PbLi$_{8}$O$_{6}$ in R$\bar{3}$, #148 | DD-r2SCANH with spin-orbit coupling | calculated energy gap 5.5 eV
NbInF$_{6}$ in R$\bar{3}$, #148 | G0W0 with spin-orbit coupling | calculated energy gap 5.6 eV
MoTaTe$_{4}$ in Pm, #6 | r2SCAN+rVV10 | calculated energy gap 0.0 eV
K2NaH3 in P-3m1 | DFT-HSE06 | calculated energy gap 4.5 eV
Ti$_{2}$Cs$_{2}$O$_{5}$ in C2/m, #12 | DFT-HSE06 | calculated energy gap 5.3 eV
CdNa$_{2}$Se$_{2}$ in P$\bar{4}$m2, #115 | r2SCAN+rVV10 | calculated energy gap 1.4 eV
GaCa$_{2}$SbO$_{6}$ in P2$_{1}$/c, #14 | DD-r2SCANH with spin-orbit coupling | calculated energy gap 5.5 eV
HgO$_{2}$ in Pnnm, #58 | DFT-HSE06 | calculated energy gap 2.2 eV